Calculated properties

According to DFT (r2SCAN), a neutral Nb vacancy in tetragonal ZrNbGa intermetallic (P4/nmm, #129) (24-atom supercell) has an average outward relaxation of the first-neighbor shell around the defect of -0.035 Å and a maximum displacement of a host atom from its unrelaxed position of 0.133 Å.
According to DFT (r2SCAN), a neutral La vacancy in La2Ni3P4 (P-4m2) (36-atom cell) has an average outward relaxation of the first-neighbor shell around the defect of -0.035 Å and a maximum displacement of a host atom from its unrelaxed position of 0.074 Å.
At the hybrid DFT (HSE06) level, a neutral Si vacancy in Hg4SiSe6 (Cc) (44-atom cell) shows an average outward relaxation of the first-neighbor shell around the defect of -0.367 Å and a maximum displacement of a host atom from its unrelaxed position of 1.294 Å.
According to DFT (r2SCAN), a neutral Ta vacancy (next to 4 Mo and 4 Ta) in orthorhombic Ta2WMo2 intermetallic (Fmm2, #42) (35-atom supercell) has an average outward relaxation of the first-neighbor shell around the defect of -0.070 Å and a maximum displacement of a host atom from its unrelaxed position of 0.091 Å.
According to DFT (r2SCAN), a neutral Cu vacancy in trigonal BaCuO6I (P312, #149) (54-atom supercell) has an average outward relaxation of the first-neighbor shell around the defect of 0.234 Å and a maximum displacement of a host atom from its unrelaxed position of 0.325 Å.
At the DFT (PBEsol) level, a neutral Cs vacancy in CsGdS2 (P63/mmc) (32-atom cell) shows an average outward relaxation of the first-neighbor shell around the defect of 0.058 Å and a maximum displacement of a host atom from its unrelaxed position of 0.062 Å.
At the DFT (r2SCAN) level, a neutral As vacancy in rhombohedral Y8SbAs3Te4 (R-3m, #166) (32-atom supercell) shows an average outward relaxation of the first-neighbor shell around the defect of 0.041 Å and a maximum displacement of a host atom from its unrelaxed position of 0.059 Å.
At the r²SCAN+D3(BJ) level, a neutral Pt vacancy (site 1 of 2) in Ta2TiPt2Se10 (P1) (30-atom cell) shows an average outward relaxation of the first-neighbor shell around the defect of -0.043 Å and a maximum displacement of a host atom from its unrelaxed position of 0.584 Å.
At the r²SCAN+D3(BJ) level, a neutral Se vacancy (site 3 of 3) in HfZrSSe3 (P2/m) (24-atom cell) shows an average outward relaxation of the first-neighbor shell around the defect of 0.047 Å and a maximum displacement of a host atom from its unrelaxed position of 0.108 Å.
At the DFT (r2SCAN) level, a neutral Al-on-Pt antisite defect in tetragonal Mo6PtAl intermetallic (P-4m2, #115) (32-atom supercell) shows an average outward relaxation of the first-neighbor shell around the defect of -0.019 Å and a maximum displacement of a host atom from its unrelaxed position of 0.029 Å.
According to DFT (r2SCAN), a neutral Cd-on-Hg antisite defect (site 1 of 3) in trigonal Cd3Hg3S5Te (P3m1, #156) (36-atom supercell) has an average outward relaxation of the first-neighbor shell around the defect of -0.020 Å and a maximum displacement of a host atom from its unrelaxed position of 0.029 Å.
According to DFT (r2SCAN), a neutral Te vacancy (site 1 of 2) in rhombohedral cesium chromium telluride CsCrTe2 (R3m, #160) (28-atom supercell) has an average outward relaxation of the first-neighbor shell around the defect of 0.212 Å and a maximum displacement of a host atom from its unrelaxed position of 0.213 Å.
According to DFT (r2SCAN), a neutral Pd-on-Sb antisite defect in trigonal Pd2SbTe3 (P-3, #147) (36-atom supercell) has an average outward relaxation of the first-neighbor shell around the defect of -0.066 Å and a maximum displacement of a host atom from its unrelaxed position of 0.191 Å.
At the DFT (PBEsol) level, a neutral O vacancy (site 2 of 8) in triclinic SrUSe2O8 (P-1, #2) (24-atom supercell) shows an average outward relaxation of the first-neighbor shell around the defect of 0.106 Å and a maximum displacement of a host atom from its unrelaxed position of 0.889 Å.
At the DFT (r2SCAN) level, a neutral Ga vacancy (next to 1 As and 3 Sb) in monoclinic InGa4AsSb4 (Cm, #8) (30-atom supercell) shows an average outward relaxation of the first-neighbor shell around the defect of -0.287 Å and a maximum displacement of a host atom from its unrelaxed position of 0.314 Å.
According to DFT (r2SCAN), a neutral Ni vacancy in trigonal cobalt nickel tungsten phosphide CoNiW2P4 (P-3m1, #164) (32-atom supercell) has an average outward relaxation of the first-neighbor shell around the defect of -0.012 Å and a maximum displacement of a host atom from its unrelaxed position of 0.042 Å.